Computed values

tetragonal PdZn$_8$ (I4/mmm), (110) facet, 11.5 Å thick film / PBEsol / surface energy: 1.23 J/m2
trigonal AgZnGa (P3m1), (11$\bar{2}$0) facet, 7.3 Å thick film / r2SCAN / work function: 4.00 eV
cubic BaPdIn (P2$_1$3), (110) facet, 10.1 Å thick film / r2SCAN / work function: 2.46 eV
monoclinic ordered Mg$_{0.5}$Hg$_{0.25}$Zn$_{0.25}$Se$_{0.75}$S$_{0.25}$ (Cm) / HSE06 / energy of formation: -1.01 eV/atom